DFT results

1. hexagonal Cu₂La (space group P6/mmm, hexagonal): DFT (PBE) total magnetic moment per atom 0.00 μ_B/atom
2. NiV(OH)6 (space group R3): r2SCAN+U+rVV10 total magnetic moment per atom 0.21 μ_B/atom
3. tetragonal InBi₂O₄Cl (space group P4/mmm, tetragonal): r2SCAN meta-GGA total magnetic moment per atom 0.00 μ_B/atom
4. tetragonal Nb₂ZrHfGe (space group I4/mmm, tetragonal): r2SCAN meta-GGA total magnetic moment per atom 0.00 μ_B/atom
5. RbAgC2 (space group P4/mmm): r2SCAN meta-GGA total magnetic moment per atom 0.00 μ_B/atom
6. orthorhombic cesium permanganate (space group Pnma, orthorhombic): r2SCAN meta-GGA total magnetic moment per atom 0.00 μ_B/atom
7. NaMnCl4 (space group Fdd2): r2SCAN meta-GGA total magnetic moment per atom 0.67 μ_B/atom
8. rhombohedral Fe₄NiCdO₈ (space group R3m, rhombohedral): r2SCAN+U total magnetic moment per atom 0.86 μ_B/atom
9. rhombohedral Sr₇Br₁₂ (space group R3̄, rhombohedral): HSEsol total magnetic moment per atom 0.00 μ_B/atom
10. orthorhombic Bi₂ZnBa₂ (space group Ibam, orthorhombic): DFT (PBE) total magnetic moment per atom 0.00 μ_B/atom
11. tetragonal ReFeO₄ (space group I4₁md, tetragonal): r2SCAN+U total magnetic moment per atom 0.50 μ_B/atom
12. tetragonal calcium amide (space group I4₁/amd, tetragonal): r2SCAN+rVV10 total magnetic moment per atom 0.00 μ_B/atom
13. hexagonal Co₆Mn₆BP₅ (space group P6̄2m, hexagonal): r2SCAN meta-GGA (remark: the magnetic order is undecided) total magnetic moment per atom 1.21 μ_B/atom
14. FeGa3O6 (space group Cm): r2SCAN+U total magnetic moment per atom 0.00 μ_B/atom
15. monoclinic protactinium oxytribromide (space group C2/m, monoclinic): r2SCAN+rVV10 total magnetic moment per atom 0.00 μ_B/atom
16. cubic Be₂Gd (space group Fd3̄m, cubic): DFT (PBE) total magnetic moment per atom 0.00 μ_B/atom